MS1 predicts that an antimony dopant on a tin site in Sr$_4$HgSn$_2$ (R$\bar{3}$m) (1 in 8) (remark: doubtful) has a net spin magnetisation per cell of 1 Bohr magnetons.
HSE06 predicts that a silver dopant on a magnesium site in monoclinic magnesium wolframate (1 in 4) has a substitution energy of 7.00 eV.
vdW-DF2 gives a neutral B interstitial in Mg4Au3Bi (R-3m) (32-atom cell, from the pure elements) (remark: doubtful: it includes the strain energy of another functional's geometry) an E$_{form}$ of 2.69 eV.
LDA predicts that a film, in (110) orientation, of Pd$_2$AgGa (about 8 Å thick, with Cd for the outermost Ag) has an E$_{vac}$ − E$_F$ of 4.78 eV.
HSE06+D3(BJ) predicts that GeBiTe3 (P-31m) has a computed maximum bandgap in the neighbourhood of the Fermi energy of 0.942 eV and a computed energy gap between occupied and unoccupied states of 0.942 eV.
MACE-MPA-0 (machine-learned potential) predicts that Zr$_3$Pd$_2$NiAl$_3$ (P$\bar{6}$2m) (remark: doubtful: it relaxed to a cell whose proportions differ from the given one's by over 8%) has a Hill shear modulus of 37.89 GPa, a Young's modulus (Voigt–Reuss–Hill average) of 103.3 GPa, a c$_{11}$ of 174.9 GPa, a c$_{12}$ of 92.71 GPa, a c$_{13}$ of 115.7 GPa and a c$_{33}$ of 134.0 GPa.
PBEsol gives ScZr4N5 (I4/m) a c$_{33}$ of 560.0 GPa, a c$_{44}$ of 140.0 GPa, a Poisson's ratio from the Hill-averaged bulk and shear moduli of 0.234, a longitudinal sound velocity v$_l$ (polycrystalline) of 8.416 km s⁻¹, a shear sound speed (polycrystalline) of 4.959 km s⁻¹ and an elastic Debye temperature θ$_D$ of 721.7 K.
LDA predicts that a selenium dopant on a phosphorus site (site 2 of 4) in In$_6$GaP$_7$ (P1) (1 in 14) (remark: doubtful: it includes the strain energy of another functional's geometry) has a substitution energy of 0.16 eV.
r2SCAN gives Nb substituting for Ta (site 1 of 2) in Ta4AlB10 (P6/mmm) (8.33% Nb) a cell length a of 3.054 Å, a c of 16.78 Å, a mean dopant–neighbour distance over the 12 closest atoms of 2.467 Å and a relative change in mean atomic volume of 0.111 %.
r2SCAN predicts that the (10$\bar{1}$0) face of NaLiNb$_2$Se$_4$ (P$\bar{3}$m1) (9.1 Å film) has a nearest-neighbor distance averaged over all atoms of 2.630 Å, a slab thickness between the outermost nuclei of 8.499 Å and a minimum nearest-neighbour distance of 2.560 Å.
r2SCAN gives a bromine dopant on an oxygen site in 3R-copper(I) aluminate (1 in 14) a cell length a of 2.889 Å, a c of 17.54 Å, a mean dopant–neighbour distance over the 4 closest atoms of 2.614 Å and a relative change in mean atomic volume of 6.876 %.
r²SCAN-L gives Ti$_2$Al (P6$_3$/mmc) an electronic density of states near the Fermi level (within about 0.2 eV) of 1.114 states/eV per atom.
LDA predicts that a neutral zinc-site vacancy in Zr$_3$ZnIn$_2$ (P4/mmm) (24-atom cell) has an electronic density of states near the Fermi level (within about 0.4 eV) of 0.792 states/eV per atom.
r²SCAN+SOC gives a titanium dopant on a zirconium site in β-zirconium monosilicide (Cmcm) (1 in 12) an electronic density of states near the Fermi level (within about 0.4 eV) of 0.333 states/eV per atom.
r²SCAN+rVV10 gives a neutral chromium-site vacancy (site 1 of 4) in Ta$_3$Cr$_8$Ga (P3m1) (36-atom cell, from the pure elements) an E$_{form}$ of 3.02 eV.
optB88-vdW predicts that a gold dopant on a cobalt site in CoNi$_3$Al$_4$ (P4/mmm) (1 in 8) has an electronic density of states near the Fermi level (within about 0.4 eV) of 0.495 states/eV per atom, a spin polarization near E$_F$ of -3.91 %, a net spin magnetisation per cell of 3.32 Bohr magnetons and a max. atomic spin moment m$_s$ of 0.527 Bohr magnetons.
r2SCAN gives TiNiGe (P$\bar{6}$2m) a cell length a of 6.206 Å and a c of 3.696 Å.
HSE06 predicts that Rh2BiPS2 (P21) has a computed band gap of 1.21 eV.
r2SCAN predicts that the (10$\bar{1}$0) face of La$_3$IrNi$_2$Sn$_3$ (P$\bar{6}$2m) (6.4 Å film) has an electronic density of states near the Fermi level (within about 0.2 eV) of 0.646 states/eV per atom.
HSE06 predicts that the (11-20) surface of InAl3PAs3 (P3m1) (6.1 Å film) has a computed smallest valence-to-conduction band gap at the same k-point of 1.658 eV.
PBEsol gives Mg6RhAg2 (P-3m1) a K$_0$ of 62 GPa.
r2SCAN gives the (110) face of PdNi$_2$Al$_3$ (P4/mmm) (4.1 Å film) an electronic density of states near the Fermi level (within about 0.2 eV) of 0.545 states/eV per atom.
HSE06+D3 predicts that a 2D sheet of In$_3$Ga$_3$S$_2$Te$_4$ (Cm) (1 layer) has a computed smallest valence-to-conduction band gap at the same k-point of 2.058 eV.
MGGAC gives RuLaCa₂O₆ (R3̄, no. 148) a computed maximum bandgap in the neighbourhood of the Fermi energy of 1.389 eV and a computed energy gap between occupied and unoccupied states of 1.389 eV.